Calculated properties

Calculations on NiPd₂Pt in P4/mmm with r²SCAN yield a real part of the dielectric function at 633 nm of -19 and an optical dielectric constant (imaginary part, 633 nm) of 22. Calculations on VCr2Co5 in I4/mmm with r²SCAN yield a (ρλ)_max (worst transport axis) of 73.7 ×10⁻¹⁶ Ω m². With r²SCAN, we obtain for BaZn₂Ga₆ in P4/mmm an average volume per atom of 20 Å³ per atom. Calculations on YPtCuGe₂ in I-4m2 with r²SCAN yield a real part of the dielectric function at 633 nm of -0.53 and an optical dielectric constant (imaginary part, 633 nm) of 16. Calculations on Sc₃ZrPd₄ in R-3m with r²SCAN yield a width of the hyperbolic frequency range of 0.00 eV and an average interband contribution to Im(ε) in the 800–2500 nm range of 17. With r²SCAN, we obtain for Sc2SeO6 in P321 a splitting of the top two valence bands of 0.00 eV. Calculations on Ba₃SrPa₂N₆ in C2/m with r²SCAN yield a m_e* along b of 0.33 m_e, an effective mass of electrons at an angle of 3° to the crystallographic c axis of 0.40 m_e and an electron effective mass at 3° from the normal to the bc plane of 1.5 m_e. With r²SCAN, we obtain for Y5Ru4Si14 in P21/c a shortest Ru–Si distance of 2.33 Å, a nearest-neighbour Si–Si distance of 2.39 Å and a shortest Y–Si distance of 2.97 Å. With r²SCAN, we obtain for ScCrRh₆ in P4/mmm a nearest-neighbour Rh–Rh distance of 2.62 Å, a shortest Cr–Rh distance of 2.67 Å and a shortest Sc–Rh distance of 2.72 Å. With r²SCAN, we obtain for La₃Pt₄Al₂ in C2/m an average QTAIM charge of La of 1.57 e, an average QTAIM charge of Pt of -2.03 e and an average QTAIM charge of Al of 1.70 e. With r²SCAN, we obtain for Ca₂InAl in Amm2 a C11 of 90.2 GPa, a C12 of 24.5 GPa, a C13 of 22.1 GPa, a C22 of 36.0 GPa, a C23 of 24.5 GPa and a C33 of 80.5 GPa. With r²SCAN, we obtain for Sr₂Pt₄Ga₃Ge in P-4m2 (remark: elastically unstable) a C11 of 154 GPa, a C12 of 65.6 GPa, a C13 of 97.3 GPa, a C33 of 146 GPa, a C44 of 34.8 GPa and a C66 of -4.2 GPa. Calculations on TaNi₂Zn in P4/mmm with r²SCAN yield a shear modulus G of 74.9 GPa, a Young modulus of 199 GPa, a Poisson's ratio ν of 0.33, a theoretical density of 11.8 g/cm3, a bulk modulus B of 193 GPa and a universal anisotropy index A^U of 1.1. Calculations on La2FeGeO6 in P-1 with r²SCAN+U yield a hole effective mass at 8° from [1−1−1] of 4.5 m_e and a hole effective mass at 7° from [1−11] of 4.9 m_e. With r²SCAN+U+rVV10, we obtain for Tl₂MnIn₂Cl₆ in C2/m a m_h* (∥ b) of 0.54 m_e and a hole band mass in a direction inclined at 3° to [100] of 1.2 m_e. Calculations on V₄WRh in C2/m with r²SCAN yield a calculated electronic band gap of 0.0 eV.